First-principles data

Calculations on a vacancy of Si in beta-Si3N4 (P63/m) (charge -3, spin 1/2, about Cs symmetry, nucleus: N with 3 Si at 1.73 Å, 2.81 Å from the atom with the most spin) with HSE yield a ¹⁴N HFC principal value Aii (lowest in magnitude) of 0.50 MHz, a principal component of A(¹⁴N) with the second-largest magnitude of 0.57 MHz, a principal ¹⁴N hyperfine coupling constant of largest magnitude of 3.26 MHz and a core polarisation term of the ¹⁴N isotropic HFCC of -0.71 MHz.
Calculations on the V_N–V_Ga pair in alpha-gallium mononitride (charge +2, spin 1, about Cs symmetry, nucleus: N with 3 Ga at 1.87 to 1.89 Å, 3.39 Å from the atom with the most spin) with HSE yield a ¹⁴N HFC principal value Aii (lowest in magnitude) of 7.19 MHz, a principal component of A(¹⁴N) with the second-largest magnitude of 7.64 MHz, a principal ¹⁴N hyperfine coupling constant of largest magnitude of 17.8 MHz and a core polarisation term of the ¹⁴N isotropic HFCC of -3.62 MHz.